{"compound": "wurtz-stannite CdLi2GeS4", "method": "an optimally tuned hybrid (PBE-based, with a spin-orbit correction)", "theoretical Eg^dir − Eg (optimally tuned hybrid) [eV]": 0.00}